Computed values

balanced reaction Ru(PF3)5(g) + 15 H2(g) ⟶ Ru(s) + 15 HF(g) + 5 PH3(g) by rev-vdW-DF2 (remark: this method missed its lab check, putting depositions too far uphill) => E_elec(products) − E_elec(reactants) 9.30 eV, Gibbs reaction energy at 200 °C, all gases at 1 bar each 5.86 eV, Gibbs reaction energy at 300 °C, all gases at 1 bar each 4.94 eV, Gibbs reaction energy at 400 °C, all gases at 1 bar each 4.06 eV
amorphous In-Ga-Zn oxide (In:Ga:Zn = 2:3:1), O atom (bonded to 3 Ga and 1 Zn; 3.47 Å from the defect) at an O vacancy (charge +2; the missing O was bonded to 1 In and 2 Ga; nearest metals In at 2.1 Å, Ga at 2.3 Å, Ga at 2.5 Å, Ga at 2.6 Å and Ga at 3.5 Å) by LAK on r2SCAN geometries (remark: such values missed their lab check; a learned potential made the glass; the sign means little, as η is near 1) => NQCC C_Q for ¹⁷O 2.16 MHz
monoclinic gallium sesquioxide, nitrogen replacing oxygen, charge -1, at a 4-fold site of O, Cs symmetry by DFT (r2SCAN) => shortest N–Ga bond length at the defect 1.850 angstrom, total magnetic moment (spin contribution) 0 μ_B
amorphous Ga-Zn mixed oxide with a molar Ga-to-Zn ratio of 2:1, Ga atom (bonded to 4 O; 3.07 Å from the defect) at interstitial H (charge -1; as a hydroxyl; nearest metals Ga at 2.5 Å, Ga at 2.5 Å, Zn at 2.6 Å, Zn at 2.7 Å and Ga at 3.1 Å) by LAK on r2SCAN geometries (remark: such values missed their lab check; a learned potential made the glass; metals trap two of the electrons, and in HSE06 such forms are almost never as stable as charge +1; includes a lasting rearrangement of the glass) => gallium-71 quadrupolar coupling C_Q -8.3 MHz
Si–O bond cleavage in the silicon oxynitride cluster model SiF3-OSi(NH2)3 by OH⁻ in aqueous solution, 3 further explicit waters, etchant at 1 mol/L, associative path by r2SCAN-D4/SMD//B3LYP-D4 (remark: this method missed its lab check; in ωB97M-V/SMD it lies below a neighboring minimum, so is no barrier from that side) => Gibbs free energy of TS2 (2 H transfers) relative to the separated reactants at 25 °C -1.7 kJ/mol, free energy of the Si–O bond-forming transition state TS3 relative to the isolated reactants at 25 °C -32.3 kJ/mol, G_rel of the 4th TS (H transfer, 25 °C, zero at separated reactants) -44.2 kJ/mol
alpha-aluminum(III) oxide (R-3c), boron replacing aluminum by DD-RSH-CAM => nearest-neighbour B–O distance, charge state 0 1.40 angstrom, B off-site displacement, q = 0 0.84 angstrom, nearest-neighbour B–O distance, charge state -2 1.59 angstrom, B off-site displacement, q = -2 1.37 angstrom
columbium carbide (NbC) (Fm-3m), (111) cleavage, cut between atomic planes 1.29 Å apart, with C outermost on one side and Nb on the other by RPBE on rescaled r2SCAN geometries (remark: not checked against measurements) => ideal work of separation to form two surfaces relaxed with (1×1) periodicity 7.51 J/m2, unrelaxed work of separation (both surfaces combined) 8.72 J/m2, ideal cleavage strength (rigid separation, estimated at the opening where the r2SCAN stress peaks) 59.7 GPa
gas-phase reaction Al(CH3)2I → Al(CH2)I + CH4 by transition-state theory on ωB97M(2)//PBE0-D3(BJ) with Lindemann falloff (remark: the same calculation in ωB97M-V missed its lab check on main-group rates) => log10 of the pressure-dependent rate constant in s⁻¹ at 300 °C and 100 Pa of N2 -18.3